Crystal  System  Functional  Remark  log10 of the equilibrium fractional coverage by the intact molecule at 250 °C, ignoring reactions
OH-terminated amorphous HfO₂ (6.7 OH nm⁻²)  (cyclopentadienyl)trimethoxohafnium adsorbed on a full inhibitor layer of (dimethylamino)trimethylsilane (bound by SiMe3(NMe2) + H* → SiC3H9* + C2H7N; 2.5 per nm²), in-plane cell area 1.19 nm², pressure of the gas 10 Pa  transition-state theory on HSE06-D3(BJ)//r²SCAN+rVV10  not checked against measurements; one patch of a glass that a learned potential made; with estimated vibrations  -5.8
bare W(110) surface  trichloro(cyclopentadienyl)hafnium adsorbed on a full inhibitor layer of butanethiol (bound by BuSH → C4H9S* + ½ H2; 6.1 per nm²), less one molecule per cell,, in-plane cell area 1.48 nm², pressure of the gas 10 Pa  transition-state theory on rev-vdW-DF2//r²SCAN+rVV10  not checked against measurements; the reference layer relaxed to a lower form; with estimated vibrations  -10.6
bare Ru(0001) surface  tricarbonyl(trimethylenemethane)ruthenium adsorbed on a full inhibitor layer of phenol (bound by phenol → C6H5O* + ½ H2; 2.5 per nm²), less one molecule per cell,, in-plane cell area 1.57 nm², pressure of the gas 10 Pa  transition-state theory on optB88-vdW//r²SCAN+rVV10  not checked against measurements; with estimated vibrations  0.0
model SiOCH: methylated a-SiO₂, 2.8 Si-CH₃ nm⁻², 1.4 OH nm⁻²  (1,3-cyclohexadiene)(methylcyclopentadienyl)iridium adsorbed, in-plane cell area 1.45 nm², pressure of the gas 10 Pa  transition-state theory on ωB97M-V//r²SCAN+rVV10  not checked against measurements; one patch of a glass that a learned potential made; the slab may have a lower form  -6.4
bare Cu(111) surface  bis(ethylcyclopentadienyl)ruthenium adsorbed on a full inhibitor layer of (dimethylamino)dimethyl(octyl)silane (bound by SiMe2(nOct)(NMe2) → SiC12H28N* + ½ H2; 1.3 per nm²), in-plane cell area 1.48 nm², pressure of the gas 10 Pa  transition-state theory on r²SCAN+rVV10  not checked against measurements; with estimated vibrations  -8.0
(110)-oriented Mo with a (2×1) superstructure of O in threefold hollows (one O per two surface Mo atoms)  tetrakis(ethylmethylamido)hafnium adsorbed, in-plane cell area 1.12 nm², pressure of the gas 10 Pa  transition-state theory on r²SCAN+rVV10  not checked against measurements; crowded by its periodic images  0.0
amorphous WO₃ with 4.1 × 10¹⁴ OH/cm² (model of W native oxide)  H2O adsorbed on a full inhibitor layer of 3-hexyne (bound by hexyne + H* → C6H11*; 2.7 per nm²), in-plane cell area 1.46 nm², pressure of the gas 10 Pa  transition-state theory on r²SCAN+rVV10  this method missed its lab check on layers' densities and losses; one patch of a glass that a learned potential made  -7.4
TiN(111), with a full layer of O in the places of the next N, and H on one O in three, carrying the product of O-H* + MoCp2H2 → O-MoH(C5H5)2* + H2  H2 adsorbed, in-plane cell area 0.93 nm², pressure of the gas 10 Pa  transition-state theory on optB88-vdW//r²SCAN+rVV10  not checked against measurements; the precursor's own reaction is doubtful; the reference surface relaxed to a lower form  -7.6